r2SCAN run on Ti segregated at the Σ9 (221)[1-10] symmetric tilt grain boundary in fcc Ir, solute on the Ir site 0.6 Å away from the interface plane, boundary area of 0.89 nm² per solute atom (remark: this method missed its lab check) finished: ΔE_seg (bulk Ir substitutional reference, negative = exothermic segregation) = 0.58 eV
RPBE run on oxygen at the coincidence-lattice interface of iridium (111) with the nitrogen-terminated (0001) face of WC-type TaN, area per solute 1.02 nm², supercell with 16:13 surface cells, rotation angle 13.9°, in-plane strains in TaN of 2.7% and 2.7% (remark: not checked against measurements; an idealized interface, with no sites tried inside the TaN) finished: segregation energy at the preferred site with respect to the substitutional position in bulk Ir (negative = exothermic) = -2.29 eV